| formula | space group | system | theory | remark | isotropic part of the sodium-23 hyperfine tensor [MHz] | anisotropic ²³Na hyperfine constant b (A∥ = a + 2b) [MHz] |
|---|---|---|---|---|---|---|
| periclase (magnesium oxide) | - | boron-sodium pair (B_Mg–Na_Mg), charge -1, spin 1/2, about Cs symmetry, nucleus: Na with 6 O at 2.17 to 2.23 Å and 1 B at 2.56 Å, part of the defect, 2.56 Å from the atom with the most spin | PBEsol on HSE06 geometries | the isotropic part lacks core polarization | 16.5 | 0.45 |
| wurtzite aluminum nitride | P6_3mc, hexagonal | sodium on the aluminum site, charge 0, spin 1, about Cs symmetry, nucleus: Na with 4 N at 2.15 to 2.21 Å, part of the defect, 2.21 Å from the atom with the most spin | r2SCAN on HSE06 geometries | the isotropic part lacks core polarization | -16.7 | -6.32 |